amorphous Ge₄₄Te₁₈Se₇S₃₁ (at.%) by r2SCAN+rVV10 (remark: a learned potential made the glass) → dens. 4.302 g/cm3, E-modulus 27.678 GPa, CN_avg 2.847, mean bond length ⟨d⟩ 2.447 Å, ΔE_form -0.118 eV atom⁻¹
amorphous Si₀.₆₆B₀.₃₄O₀.₉₃N₀.₆ by r2SCAN+rVV10 (remark: a learned potential made the glass; the cells have voids) → harmonic specific heat at 500 K 1.04 J/(g K), harmonic specific heat at 600 K 1.12 J/(g K)
amorphous Si67Ca19Al14 oxide by r²SCAN (remark: a learned potential made the glass) → static dielectric constant ε0 6.240
amorphous SiO2, Os on Si's site, mean over sites by HSE (remark: this method failed its lab check; a learned potential made the glass; HSE06 spreads holes too much in silica) → (2+/+) thermodynamic transition level above the valence band edge 0.61 eV, (2+/+) thermodynamic transition level below the conduction band edge 6.88 eV, (+/0) thermodynamic transition level above the valence band edge 2.73 eV, (+/0) thermodynamic transition level below the conduction band edge 4.76 eV, (0/−) thermodynamic transition level above the valence band edge 4.50 eV, (0/−) thermodynamic transition level below the conduction band edge 3.00 eV
amorphous Si₀.₆₆Zr₀.₁₉La₀.₁₅O₁.₁₅N₀.₅₂ by r2SCAN+rVV10 (remark: a learned potential made the glass) → k_min(300 K) in the Cahill-Pohl model 1.1 W m⁻¹ K⁻¹, glass-limit thermal conductivity from Cahill's formula for T ≫ ΘD 1.3 W m⁻¹ K⁻¹, longitudinal speed of sound 6.12 km s⁻¹, shear wave velocity 3.36 km s⁻¹
amorphous Sb30Se41S29 by r2SCAN+rVV10 (remark: a learned potential made the glass) → harmonic specific heat at 100 K 0.220 J/(g K), harmonic specific heat at 150 K 0.262 J/(g K), harmonic specific heat at 200 K 0.283 J/(g K), harmonic specific heat at 250 K 0.294 J/(g K), harmonic specific heat at 300 K 0.301 J/(g K), harmonic specific heat at 400 K 0.309 J/(g K)
amorphous Zr₇₇Ti₁₆B₇ (at.%) by r²SCAN (remark: a learned potential made the glass; some cells are partly ordered; this method failed its lab check) → κ_tot at 100 K 2.04 W m⁻¹ K⁻¹, κ_tot at 150 K 2.87 W m⁻¹ K⁻¹, κ_tot at 200 K 3.67 W m⁻¹ K⁻¹, κ_tot at 250 K 4.47 W m⁻¹ K⁻¹, κ_tot at 400 K 6.88 W m⁻¹ K⁻¹, κ_tot at 500 K 8.49 W m⁻¹ K⁻¹
amorphous SiO₂–Al₂O₃–La₂O₃–SrO (61.7 mol% SiO₂, 13 mol% Al₂O₃, 10.5 mol% La₂O₃, 14.8 mol% SrO) by r2SCAN+rVV10 (remark: a learned potential made the glass) → k_min(300 K) in the Cahill-Pohl model 0.96 W m⁻¹ K⁻¹, glass-limit thermal conductivity from Cahill's formula for T ≫ ΘD 1.1 W m⁻¹ K⁻¹, longitudinal speed of sound 5.24 km s⁻¹, shear wave velocity 2.93 km s⁻¹
amorphous HfO₂-GeO₂ (molar ratio 92:8) by r2SCAN+rVV10 (remark: a learned potential made the glass) → mass density ρm 9.07 g/cm3
amorphous W₈₀Mo₂₀ by r²SCAN (remark: a learned potential made the glass; some cells are partly ordered; not converged) → Seebeck coefficient at 300 K 1.5 μV K⁻¹
amorphous ZrO₂–SiO₂–TiO₂ (71 mol% ZrO₂, 15 mol% SiO₂, 14 mol% TiO₂) by r2SCAN with HSE06's shift (remark: a learned potential made the glass) → theoretical Tauc band gap 4.573 eV, index of refraction at 633 nm 2.105
amorphous As39Si14S28.7Se18.3 by HSE (remark: a learned potential made the glass) → theoretical electronic gap not counting tail states 2.395 eV
amorphous B₆₀Si₄₀ (2.282 g/cm3) by r2SCAN+rVV10 (remark: a learned potential made the glass) → harmonic specific heat at 100 K 0.257 J/(g K), harmonic specific heat at 150 K 0.462 J/(g K), harmonic specific heat at 200 K 0.642 J/(g K), harmonic specific heat at 250 K 0.790 J/(g K), harmonic specific heat at 300 K 0.907 J/(g K), harmonic specific heat at 400 K 1.07 J/(g K)
amorphous Ge₈Si₂₁Te₅₂Se₁₉ (at.%) by r2SCAN with HSE06's shift (remark: a learned potential made the glass) → index of refraction at 1550 nm 3.197
amorphous SiO₂–SrO–Al₂O₃ (72.3 mol% SiO₂, 21.3 mol% SrO, 6.4 mol% Al₂O₃) by r2SCAN+rVV10 (remark: a learned potential made the glass) → dens. 2.857 g/cm3, E-modulus 69.032 GPa, ⟨CN_cation⟩ 4.534, mean bond length ⟨d⟩ 1.931 Å, ΔE_form -3.110 eV atom⁻¹
amorphous Al₂O₃–SiO₂–P₂O₅–Li₂O (36.4 mol% Al₂O₃, 45 mol% SiO₂, 11.6 mol% P₂O₅, 7 mol% Li₂O) by r2SCAN+rVV10 (remark: a learned potential made the glass) → harmonic specific heat at 100 K 0.267 J/(g K), harmonic specific heat at 150 K 0.432 J/(g K), harmonic specific heat at 200 K 0.572 J/(g K), harmonic specific heat at 250 K 0.688 J/(g K), harmonic specific heat at 300 K 0.783 J/(g K), harmonic specific heat at 400 K 0.923 J/(g K)
amorphous Ga13Ge11Te76 by a learned potential → dens. 5.392 g/cm3, atomic density 28.479 atoms/nm³, ⟨CN⟩ 2.683
amorphous Ga₃₀As₅S₆₅ (at.%) by r2SCAN with HSE06's shift (remark: a learned potential made the glass) → index of refraction at 1550 nm 2.276
amorphous W₇₀Si₃₀ by r²SCAN (remark: a learned potential made the glass; not converged) → Seebeck coefficient at 300 K -1.8 μV K⁻¹
amorphous As₂₃S₇₇ (at.%) by r2SCAN+rVV10 (remark: a learned potential made the glass; this method failed its lab check; its conductivities tend to be low) → κ at 300 K in the Allen-Feldman model 0.169 W m⁻¹ K⁻¹, thermal diffusivity a (T = 300 K) 0.122 mm²/s
amorphous SiO₂–B₂O₃–TiO₂ (59.2 mol% SiO₂, 18.3 mol% B₂O₃, 22.5 mol% TiO₂) by r2SCAN+rVV10 (remark: a learned potential made the glass) → harmonic specific heat at 500 K 0.980 J/(g K), harmonic specific heat at 600 K 1.05 J/(g K)
amorphous TiO₂–Ta₂O₅–TeO₂ (25.8 mol% TiO₂, 12.4 mol% Ta₂O₅, 61.8 mol% TeO₂) by r2SCAN+rVV10 (remark: a learned potential made the glass; this method failed its lab check; its conductivities tend to be low) → thermal conductivity at 100 K from Allen-Feldman theory 0.321 W m⁻¹ K⁻¹, thermal conductivity at 150 K from Allen-Feldman theory 0.428 W m⁻¹ K⁻¹, thermal conductivity at 200 K from Allen-Feldman theory 0.505 W m⁻¹ K⁻¹, thermal conductivity at 250 K from Allen-Feldman theory 0.561 W m⁻¹ K⁻¹, thermal conductivity at 400 K from Allen-Feldman theory 0.656 W m⁻¹ K⁻¹, thermal conductivity at 500 K from Allen-Feldman theory 0.686 W m⁻¹ K⁻¹
amorphous TiO₂–Bi₂O₃–Nb₂O₅ (59.2 mol% TiO₂, 23.2 mol% Bi₂O₃, 17.6 mol% Nb₂O₅) by r2SCAN+rVV10 (remark: a learned potential made the glass) → k_min(300 K) in the Cahill-Pohl model 0.80 W m⁻¹ K⁻¹, glass-limit thermal conductivity from Cahill's formula for T ≫ ΘD 0.87 W m⁻¹ K⁻¹, longitudinal speed of sound 4.38 km s⁻¹, shear wave velocity 2.26 km s⁻¹
amorphous La₂O₃–TiO₂ (78.6 mol% La₂O₃, 21.4 mol% TiO₂) by r2SCAN+rVV10 (remark: a learned potential made the glass) → k_min(300 K) in the Cahill-Pohl model 0.72 W m⁻¹ K⁻¹, glass-limit thermal conductivity from Cahill's formula for T ≫ ΘD 0.78 W m⁻¹ K⁻¹, longitudinal speed of sound 4.54 km s⁻¹, shear wave velocity 2.24 km s⁻¹
amorphous W71Mg29 by r²SCAN (remark: a learned potential made the glass; the alloy has partly unmixed; some cells are partly ordered) → mass density ρm 12.9 g/cm3
amorphous SiO₂–Al₂O₃–B₂O₃–ZnO (57.9 mol% SiO₂, 16.4 mol% Al₂O₃, 15.1 mol% B₂O₃, 10.5 mol% ZnO) by r2SCAN with HSE06's shift (remark: a learned potential made the glass) → theoretical Tauc band gap 5.803 eV, index of refraction at 633 nm 1.536
amorphous La₂O₃–HfO₂–SiO₂ (44.9 mol% La₂O₃, 44.9 mol% HfO₂, 10.1 mol% SiO₂) by r2SCAN with HSE06's shift (remark: a learned potential made the glass) → theoretical Tauc band gap 5.267 eV, index of refraction at 633 nm 2.049
amorphous HfO₂–La₂O₃–Sc₂O₃ (58.2 mol% HfO₂, 26.2 mol% La₂O₃, 15.6 mol% Sc₂O₃) by r2SCAN+rVV10 (remark: a learned potential made the glass) → high-frequency dielectric constant ε∞ 4.26, static dielectric constant ε0 23.4
amorphous Nb₂O₅–HfO₂–TiO₂ (29.9 mol% Nb₂O₅, 42.9 mol% HfO₂, 27.3 mol% TiO₂) by r2SCAN with HSE06's shift (remark: a learned potential made the glass) → theoretical Tauc band gap 4.157 eV, index of refraction at 633 nm 2.217
amorphous SiO₂–P₂O₅–Y₂O₃ (77.3 mol% SiO₂, 15.3 mol% P₂O₅, 7.4 mol% Y₂O₃) by r2SCAN+rVV10 (remark: a learned potential made the glass) → dens. 2.662 g/cm3, E-modulus 62.434 GPa, ⟨CN_cation⟩ 4.242, mean bond length ⟨d⟩ 1.710 Å, ΔE_form -2.892 eV atom⁻¹
amorphous SnO₂-Ga₂O₃-In₂O₃ (molar ratio 50.7:24.6:24.6) by r2SCAN+rVV10 (remark: a learned potential made the glass) → k_min(300 K) in the Cahill-Pohl model 0.97 W m⁻¹ K⁻¹, glass-limit thermal conductivity from Cahill's formula for T ≫ ΘD 1.1 W m⁻¹ K⁻¹, longitudinal speed of sound 5.21 km s⁻¹, shear wave velocity 2.69 km s⁻¹
amorphous Ga54In26Zn20 oxide by r2SCAN+rVV10 (remark: a learned potential made the glass; this method failed its lab check; its conductivities tend to be low) → κ at 300 K in the Allen-Feldman model 0.794 W m⁻¹ K⁻¹, thermal diffusivity a (T = 300 K) 0.312 mm²/s